a-Y₂O₃-Sc₂O₃-SiO₂-Al₂O₃ (28.7 mol% Y₂O₃, 23.8 mol% Sc₂O₃ and 11.5 mol% Al₂O₃, balance SiO₂) by r2SCAN (remark: a learned potential made the glass) → theoretical E_gap (incl. tail states) 4.32 eV
a-Nb₂O₅-GeO₂-TiO₂ (28.2 mol% Nb₂O₅ and 21.8 mol% TiO₂, balance GeO₂) by r2SCAN with HSE06's shift (remark: a learned potential made the glass) → theoretical Eg (Tauc) 4.44 eV, index of refraction at 633 nm 1.958
a-Si₀.₄₃N₀.₃₁H₀.₂₆ (1.986 g/cm3) by r2SCAN+rVV10 (remark: a learned potential made the glass) → E 81.5 GPa, bond length (mean) 1.903 Å, formation energy E_f -0.485 eV/atom, pressure (p) -2.2 GPa
a-Ta₂O₅-Al₂O₃-GeO₂ (31.3 mol% Al₂O₃ and 26.1 mol% GeO₂, balance Ta₂O₅) by r2SCAN+rVV10 (remark: a learned potential made the glass) → density 5.864 g/cm³, E 98.1 GPa, ⟨CN_cation⟩ 5.00, bond length (mean) 1.886 Å, formation energy E_f -2.87 eV/atom
a-Si–H (75 at.% Si and 25 at.% H, 1.991 g/cm3) by r2SCAN (remark: a learned potential made the glass) → DC dielectric constant 11.5
amorphous Sb48Te27Se15S10 by r2SCAN+rVV10 (remark: a learned potential made the glass) → density 5.520 g/cm³, E 22.2 GPa, mean coordination number 2.61, bond length (mean) 2.771 Å, formation energy E_f -0.0596 eV/atom
a-Al₀.₄₆Hf₀.₂₇Y₀.₂₇O₀.₇₂N₀.₆₁ by r2SCAN+rVV10 (remark: a learned potential made the glass) → density 5.823 g/cm³, E 144 GPa, ⟨CN_cation⟩ 5.09, bond length (mean) 2.095 Å, formation energy E_f -2.58 eV/atom
amorphous B41N30H29 at 2.492 g/cm³ by r2SCAN (remark: a learned potential made the glass) → DC dielectric constant 7.48
a-SiO₂-Li₂O-ZnO (21.2 mol% Li₂O and 9.7 mol% ZnO, balance SiO₂) by r2SCAN (remark: a learned potential made the glass) → DC dielectric constant 6.17
amorphous Nb17Ti12Te71 oxide by r2SCAN with HSE06's shift (remark: a learned potential made the glass) → theoretical Eg (Tauc) 3.59 eV, index of refraction at 633 nm 2.209
amorphous Si51Mg40Ta9 oxide by a learned potential → density 3.161 g/cm³, atomic density (N) 75.54 atoms/nm³, ⟨CN_cation⟩ 4.453
a-Te₄₄Se₃₃Ge₂₃ by r2SCAN+rVV10 (remark: a learned potential made the glass) → density 4.935 g/cm³, E 18.0 GPa, mean coordination number 2.52, bond length (mean) 2.551 Å, formation energy E_f -0.0458 eV/atom
a-Al₀.₈₈Sc₀.₀₆Zr₀.₀₆O₀.₉₅N₀.₃₉ by r2SCAN+rVV10 (remark: a learned potential made the glass) → density 3.341 g/cm³, E 170 GPa, ⟨CN_cation⟩ 4.51, bond length (mean) 1.881 Å, formation energy E_f -2.67 eV/atom
amorphous HfO₂-doped Al₂O₃ (19.8 mol% HfO₂) by r2SCAN+rVV10 (remark: a learned potential made the glass) → density 4.035 g/cm³, E 160 GPa, ⟨CN_cation⟩ 4.73, bond length (mean) 1.850 Å, formation energy E_f -3.29 eV/atom
a-Se₇₇Sb₂₃ by r2SCAN+rVV10 (remark: a learned potential made the glass) → density 4.883 g/cm³, E 17.9 GPa, bond length (mean) 2.552 Å, formation energy E_f -0.0519 eV/atom
a-Si₀.₉₃Ti₀.₀₇O₁.₃₈N₀.₄₁ by HSE06 (remark: a learned potential made the glass) → theoretical E_gap (incl. tail states) 3.22 eV
a-Se₄₈Te₂₉Ge₂₃ by r2SCAN+rVV10 (remark: a learned potential made the glass) → density 4.654 g/cm³, E 15.3 GPa, mean coordination number 2.49, bond length (mean) 2.483 Å, formation energy E_f -0.0879 eV/atom
a-SiO₂-Y₂O₃-Al₂O₃ (26.5 mol% Y₂O₃ and 9.5 mol% Al₂O₃, balance SiO₂) by r2SCAN+rVV10 (remark: a learned potential made the glass) → density 3.694 g/cm³, E 92.2 GPa, ⟨CN_cation⟩ 5.08, bond length (mean) 2.007 Å, formation energy E_f -3.37 eV/atom
a-Al₂O₃-La₂O₃-HfO₂ (31.7 mol% Al₂O₃ and 27 mol% La₂O₃, balance HfO₂) by r2SCAN+rVV10 (remark: a learned potential made the glass) → density 6.093 g/cm³, E 112 GPa, ⟨CN_cation⟩ 5.75, bond length (mean) 2.165 Å, formation energy E_f -3.57 eV/atom
amorphous Sn51Ga39Zn10 oxide by r2SCAN with HSE06's shift (remark: a learned potential made the glass) → index of refraction at 633 nm 1.997
a-In₂O₃-ZnO-WO₃ (39.9 mol% In₂O₃ and 11.2 mol% WO₃, balance ZnO) by r2SCAN (remark: a learned potential made the glass) → DC dielectric constant 17.1
a-Se₆₆Ge₂₅Sb₉ by r2SCAN with HSE06's shift (remark: a learned potential made the glass) → index of refraction at 1550 nm 2.505
a-In₂O₃-Ga₂O₃-WO₃ (31.9 mol% WO₃ and 26.1 mol% Ga₂O₃, balance In₂O₃) by r2SCAN with HSE06's shift (remark: a learned potential made the glass) → theoretical Eg (Tauc) 3.49 eV, index of refraction at 633 nm 2.012
amorphous Si62Ti18B15Al5 oxide by r2SCAN+rVV10 (remark: a learned potential made the glass) → density 2.449 g/cm³, E 61.2 GPa, ⟨CN_cation⟩ 3.95, bond length (mean) 1.642 Å, formation energy E_f -2.96 eV/atom